First-principles data

Calculations on a neutral indium vacancy (V_In) (site 7 of 7) in In7AsSb6 (R3m) (42-atom cell) with r2SCAN+D3(BJ) yield a density of states within about 0.4 eV of the Fermi energy of 0.229 states/eV per atom.
With r2SCAN+rVV10, we obtain for Pt substituting for Co in VIrCoGa (F-43m) (1 in 8) a density of states within about 0.4 eV of the Fermi energy of 0.436 states/eV per atom, a spin polarization near the Fermi level of 85.23 %, a total spin moment ms of the cell of 17 μB and a largest atomic spin magnetic moment of 1.681 μB.